CHGNet 0.3.0 (machine-learned potential) predicts that a 2D sheet of vanadium tin sulfide (VSnS4) (on the lattice of NbSnS4) (remark: without LO-TO splitting) has a highest zone-center phonon frequency of 255 cm-1. PBE0@PBE gives a 2D sheet of BiSbSeTe2 (-3% biaxial strain in its plane) (remark: doubtful: the step to a band edge, which was taken from another method's bands, may not hold here) a computed band gap of 1.79 eV.